{"formula": "α-CuO6V2", "case": "transition: Néel", "xc": "HSE06 fit to orders", "mean-field Néel temperature T_N from HSE06 energy mapping [K]": 14, "θCW (HSE06, fit to magnetic configurations) [K]": -13, "magnon bandwidth from HSE06 energy mapping [meV]": 8, "spin-wave velocity (HSE06, total-energy mapping) [km/s]": 5.2}